Compound  Space group  Case  Method  Electron affinity [eV]  lab value
B8 BaO(11-24) surface  -  top layer BaO, then BaO, from the bulk band edges  r2SCAN  0.36  BaO (Fm-3m): electron affinity = 0.57 eV
trigonal BiTiTaO6(10-10) surface  #163  top layer Ti (out of TiTa), then a half-occupied layer of O, a half-occupied layer of O, Ta (out of TiTa) and Bi2O4, from the bulk band edges  r2SCAN  3.40  -